| Formula | Space group | System | Theory | Remark | Result |
|---|---|---|---|---|---|
| NbSi | Cmcm, No. 63 | constrained to the ZrSi lattice | SOGGA | - | average DOS within approximately ±0.2 eV of the Fermi level 0.628 states/eV per atom; average Fermi velocity 4.643 10⁵ m/s |
| Y2C3N6 | C2/m, No. 12 | - | DFT (LDA) | - | electron effective mass 0.78 m_e |
| CuSiO3 | Pmma | +3% uniaxial strain along [010], other dimensions held | PET-OMat-S+D3(BJ) (machine-learned potential) | not the ground state | frequency of the lowest Γ-point optical mode (negative values denote imaginary frequencies) 52.23 cm^-1 |
| GeSi9C2 | Pmm2, No. 25 | uniaxially strained by +1.6% along [100] | DFT (LDA) | - | calculated VBM–CBM gap 0.00 eV |
| ScTi2Co3 | P4/mmm | - | HISS | - | calculated VBM–CBM gap 0.00 eV |
| Al5PAs4 | R3m | - | DFT-HSE06 | - | calculated VBM–CBM gap 2.05 eV |
| Ti2MoAl5 | Pmmm, No. 47 | - | DFT-r2SCAN | - | average DOS within approximately ±0.2 eV of the Fermi level 0.593 states/eV per atom |
| Pd2Ge | P4/nmm, No. 129 | - | MS0 | - | calculated VBM–CBM gap 0.00 eV |